DFT results

DD-PBE0 run on substitutional nitrogen impurity (N_O) in amorphous InGaZnO4, at an O site originally bonded to Ga at 1.88 Å, Zn at 2.06 Å, Ga at 2.15 Å, In at 2.18 Å (remark: a learned potential made the glass; not checked against measurements, and a related check on crystals missed; a single hole may be bound too weakly; one site in one model; may include the glass's own relaxation; includes a lasting rearrangement of the glass) finished: transition level below conduction band (+1/0) = 1.45 eV, transition level above valence band (+1/0) = 1.85 eV